rev-vdW-DF2 predicts that ZrCl4 on clean W(110) (undissociated, 0.88 molecules/nm²) (remark: partly dissociated, with a bond stretched by over 18%) has a shortest bond length between an Zr atom of the adsorbate and an W atom of the surface of 2.75 Å.